crystal & space group & system & functional & remark & result \\
\hline
orthorhombic-I HfO2 & Pbca & O vacancy, site 8c at 0.0 0.02 0.74, in the growth that favours it most & r2SCAN with HSE06 band edges & further charges may be stable & E$_{form}$ at the VBM (q = +2) -6.74 eV; E$_{form}$ at the VBM (q = +1) -2.96 eV; E$_{form}$ at the VBM (q = 0) 0.94 eV; E$_{form}$ at the VBM (q = -1) 6.33 eV; E$_{form}$ at the VBM (q = -2) 11.99 eV \\
zinc-blende CdSe & F$\bar{4}$3m, no. 216 & Ag atom occupying a Cd lattice site (Ag$_{Cd}$), under the most favorable growth conditions for the defect & r2SCAN+rVV10 with HSE06 band edges & further charges may be stable & E$_{form}$ at the VBM (q = 0) 0.74 eV; E$_{form}$ at the VBM (q = -1) 1.44 eV \\
Cu$_{4}$SiP$_{8}$ & I4$_{1}$/a, no. 88 & P-site vacancy (V$_{P}$), 16f site at (0.15, 0.48, 0.1), most favorable growth conditions for the defect & r2SCAN with HSE06 band edges & further charges may be stable & E$_{form}$ at the VBM (q = 0) 2.54 eV; E$_{form}$ at the VBM (q = -1) 2.85 eV; E$_{form}$ at the VBM (q = -2) 4.20 eV; E$_{form}$ at the VBM (q = -3) 5.90 eV \\
Cd$_{3}$HgTe$_{4}$ & P$\bar{4}$m2, no. 115 & Cd on the Hg site (Cd$_{Hg}$), under the most favorable growth conditions for the defect & r2SCAN+rVV10 with HSE06 band edges & - & E$_{form}$ at the VBM (q = +2) 0.90 eV; E$_{form}$ at the VBM (q = 0) -0.02 eV \\
BaZn2(AsO4)2 & P21/c & As vacancy, site 4e at 0.06 0.09 0.74, in the growth that favours it most & r2SCAN with HSE06 band edges & - & E$_{form}$ at the VBM (q = +3) 2.06 eV; E$_{form}$ at the VBM (q = +2) 2.10 eV; E$_{form}$ at the VBM (q = +1) 3.86 eV; E$_{form}$ at the VBM (q = 0) 6.29 eV; E$_{form}$ at the VBM (q = -1) 9.20 eV; E$_{form}$ at the VBM (q = -2) 12.52 eV \\
CdCN2 & R-3m & S on N's site, in equilibrium with the phases into which the crystal would decompose & r2SCAN with HSE06 band edges & - & E$_{form}$ at the VBM (q = +1) 1.54 eV; E$_{form}$ at the VBM (q = 0) 3.90 eV; E$_{form}$ at the VBM (q = -1) 5.89 eV \\
Sr5Al2Sb6 & Pnma & Sb vacancy, site 4c at 0.5 0.25 0.91, in the growth that favours it most & r2SCAN+rVV10 with HSE06 band edges & - & E$_{form}$ at the VBM (q = +2) 1.27 eV; E$_{form}$ at the VBM (q = +1) 0.76 eV; E$_{form}$ at the VBM (q = -1) 3.05 eV \\
Al$_{2}$Te$_{5}$ & C2/m, no. 12 & Te-site vacancy (V$_{Te}$), Wyckoff position 4i (0.41, 0, 0.12), at the chemical potential limit that most favours the defect & r2SCAN+rVV10 with HSE06 band edges & further charges may be stable & E$_{form}$ at the VBM (q = 0) 1.20 eV; E$_{form}$ at the VBM (q = -1) 2.08 eV; E$_{form}$ at the VBM (q = -2) 3.07 eV \\
BiPS$_{4}$ & Ibca, no. 73 & Cl atom occupying a S lattice site (Cl$_{S}$), 16f site at (0.1, 0.11, 0.5), most favorable growth conditions for the defect & r2SCAN+rVV10 with HSE06 band edges & - & E$_{form}$ at the VBM (q = +1) -0.97 eV; E$_{form}$ at the VBM (q = -1) 3.01 eV \\
ZnCd$_{3}$Te$_{4}$ & I$\bar{4}$2m, no. 121 & Zn-site vacancy (V$_{Zn}$), under the most favorable growth conditions for the defect & r2SCAN+rVV10 with HSE06 band edges & - & E$_{form}$ at the VBM (q = +4) 2.62 eV; E$_{form}$ at the VBM (q = +3) 2.06 eV; E$_{form}$ at the VBM (q = +2) 1.88 eV; E$_{form}$ at the VBM (q = +1) 1.85 eV; E$_{form}$ at the VBM (q = 0) 1.81 eV; E$_{form}$ at the VBM (q = -1) 2.14 eV \\
PtRb$_{2}$Cl$_{6}$ & Fm$\bar{3}$m, no. 225 & Li interstitial (Li$_{i}$), under the most favorable growth conditions for the defect & r2SCAN+rVV10 with HSE06 band edges & further charges may be stable & E$_{form}$ at the VBM (q = +1) -1.33 eV; E$_{form}$ at the VBM (q = 0) 0.78 eV \\
ZnCdMg$_{2}$S$_{4}$ & I$\bar{4}$2m, no. 121 & N atom occupying a S lattice site (N$_{S}$), under the most favorable growth conditions for the defect & r2SCAN with HSE06 band edges & - & E$_{form}$ at the VBM (q = +3) 2.48 eV; E$_{form}$ at the VBM (q = +2) 2.12 eV; E$_{form}$ at the VBM (q = +1) 2.46 eV; E$_{form}$ at the VBM (q = 0) 3.12 eV; E$_{form}$ at the VBM (q = -1) 4.22 eV \\
BiGaTe & Cm & As on Te's site, site 2a at 0.25 0 0.68, in the growth that favours it most & r2SCAN+rVV10 with HSE06 band edges & - & E$_{form}$ at the VBM (q = 0) 1.13 eV; E$_{form}$ at the VBM (q = -1) 1.24 eV \\
ZnCdSe$_{2}$ & Cm, no. 8 & H interstitial (H$_{i}$), under the most favorable growth conditions for the defect & r2SCAN+rVV10 with HSE06 band edges & - & E$_{form}$ at the VBM (q = +1) 0.81 eV; E$_{form}$ at the VBM (q = -1) 3.62 eV \\
Zn$_{2}$CdTe$_{3}$ & Cc, no. 9 & vanadium atom occupying a Zn lattice site, 4a site, fractional coordinates 0.0, 0.25, 0.5, growth limit where the defect forms most readily & r2SCAN+rVV10 with HSE06 band edges & - & E$_{form}$ at the VBM (q = +1) 0.34 eV; E$_{form}$ at the VBM (q = 0) 1.16 eV; E$_{form}$ at the VBM (q = -1) 3.26 eV; E$_{form}$ at the VBM (q = -2) 6.11 eV \\
delafossite AlCuO$_{2}$ & R$\bar{3}$m, no. 166 & N atom occupying an O lattice site (N$_{O}$), under the most favorable growth conditions for the defect & r2SCAN with HSE06 band edges & further charges may be stable & E$_{form}$ at the VBM (q = -1) 4.97 eV \\
SiS$_{2}$ & P2$_{1}$/c, no. 14 & Mn atom occupying a Si lattice site (Mn$_{Si}$), under the most favorable growth conditions for the defect & r2SCAN+rVV10 with HSE06 band edges & - & E$_{form}$ at the VBM (q = 0) 1.37 eV; E$_{form}$ at the VBM (q = -1) 3.14 eV; E$_{form}$ at the VBM (q = -2) 6.13 eV \\
AlMg$_{2}$CuSe$_{4}$ & I$\bar{4}$2m, no. 121 & H interstitial (H$_{i}$), under the most favorable growth conditions for the defect & r2SCAN with HSE06 band edges & - & E$_{form}$ at the VBM (q = +1) 0.53 eV; E$_{form}$ at the VBM (q = -1) 3.30 eV \\
TaLaBa$_{2}$O$_{6}$ & P2$_{1}$/c, no. 14 & Ho atom occupying a La lattice site (Ho$_{La}$), under the most favorable growth conditions for the defect & r2SCAN with HSE06 band edges & further charges may be stable & E$_{form}$ at the VBM (q = 0) 0.36 eV; E$_{form}$ at the VBM (q = -1) 5.68 eV; E$_{form}$ at the VBM (q = -2) 11.10 eV \\
Be$_{2}$RbP$_{3}$O$_{10}$ & C2/c, no. 15 & N atom occupying an O lattice site (N$_{O}$), 8f site at (0.05, 0.27, 0.65), most favorable growth conditions for the defect & r2SCAN with HSE06 band edges & - & E$_{form}$ at the VBM (q = +1) 1.96 eV; E$_{form}$ at the VBM (q = 0) 2.11 eV; E$_{form}$ at the VBM (q = -1) 4.74 eV \\
Pd3P2S8 & P-3m1 & F on S's site, site 2d at 1/3 2/3 0.6, in the growth that favours it most & r2SCAN+rVV10 with HSE06 band edges & - & E$_{form}$ at the VBM (q = +1) -0.45 eV; E$_{form}$ at the VBM (q = -1) 3.30 eV \\
CdZn4O5 & I-4m2 & Zn on Cd's site, in the growth that favours it most & r2SCAN with HSE06 band edges & Its formation energy is below zero at every Fermi level, so either the crystal takes up this defect in bulk, or a competing phase that would limit it isn't listed & E$_{form}$ at the VBM (q = 0) -0.23 eV \\
zinc-blende InSb & F-43m & O on Sb's site, in the growth that favours it most & r2SCAN+rVV10 with HSE06 band edges & - & E$_{form}$ at the VBM (q = -1) 2.63 eV; E$_{form}$ at the VBM (q = -2) 3.63 eV \\
Al$_{2}$CaO$_{4}$ & P2$_{1}$/m, no. 11 & Ca-site vacancy (V$_{Ca}$), under the most favorable growth conditions for the defect & r2SCAN with HSE06 band edges & - & E$_{form}$ at the VBM (q = +1) 4.45 eV; E$_{form}$ at the VBM (q = -1) 4.81 eV; E$_{form}$ at the VBM (q = -2) 6.65 eV \\